When Cu2CdGeS2Se2 (C2) is calculated with MACE-MPA-0 (machine-learned potential), the polycrystalline shear modulus in the Voigt-Reuss-Hill approximation is 21.78 GPa, the Hill-averaged Young's modulus is 58.16 GPa, the VRH Poisson's ratio is 0.335, the longitudinal sound velocity vl (polycrystalline) is 4.186 km/s, the transverse acoustic velocity vT in polycrystalline form is 2.084 km/s and the Debye temperature from elastic wave velocities is 248.0 K.